1,3-dimethylimidazol-2-ylidene adsorbed on Si(100)-(2×1), with one OH and one H on each dimer, and every OH on the same side of the row, coverage 0.85 per nm², intact | rev-vdW-DF2//r²SCAN+rVV10 (remark: not checked against measurements; at best metastable, as a reacted form is lower in r2SCAN+rVV10) | binding energy to the surface (negative if bound) -1.00 eV
NH3 on a fluorinated monoclinic HfO2(001) slab with 7.6 F in bridging sites per nm², coverage 0.95 per nm², intact | HSE06-D3//r²SCAN+rVV10 (remark: not checked against measurements; one of several forms of this termination; the surface is metastable, as it has a lower form) | binding energy to the surface (negative if bound) -1.53 eV
surface-bound TiCl4 on silicon-terminated C54-TiSi2(111) | optB88-vdW//rev-vdW-DF2 (remark: the same calculation in rev-vdW-DF2 missed its lab check) | ΔE_ads (negative for stable adsorption) -0.79 eV | formation energy (reference species: Ti(s), HCl(g), H2(g)) -5.85 eV
AlH2(Me-amd) adsorbed on Al/Ir-terminated IrAl(110), Me-amd: N,N'-dimethylacetamidinate | optB88-vdW//rev-vdW-DF2 (remark: the same calculation in rev-vdW-DF2 missed its lab check; a bond is so stretched that an adsorbate may be little more than its pieces) | ΔE_ads (negative for stable adsorption) -3.75 eV | reaction energy to form it from solid aluminum and gaseous CH4, NH3 and H2 0.09 eV
HCl/a-Al2O3 with 7.2 surface OH groups per nm², coverage 0.90 per nm², intact | r²SCAN+rVV10 (remark: not checked against measurements; one small patch, and a learned potential made the glass; the surface is metastable, as it has a lower form; at best metastable, as a reacted form is lower in r2SCAN+rVV10) | binding energy to the surface (negative if bound) -0.53 eV
SiMe3Cl adsorbed on amorphous Si3N4 with 4.3 NH2 and 4.3 NH per nm², coverage 0.86 per nm², intact | RPA+rSE@PBEsol//r²SCAN+rVV10 (remark: not checked against measurements; one small patch, and a learned potential made the glass; the surface is metastable, as it has a lower form) | binding energy to the surface (negative if bound) -0.49 eV
SiCl2(CH3)2 adsorbed on Ir(111) | optB88-vdW//rev-vdW-DF2 (remark: the same calculation in rev-vdW-DF2 missed its lab check) | ΔE_ads (negative for stable adsorption) -0.66 eV | formation energy relative to CH4(g), SiH4(g), HCl(g) and H2(g) -2.15 eV
N,N'-diisopropylacetamidine adsorbed on bare Cu(111), coverage 0.67 per nm², intact | r²SCAN+rVV10 (remark: this method missed its lab check) | binding energy to the surface (negative if bound) -1.14 eV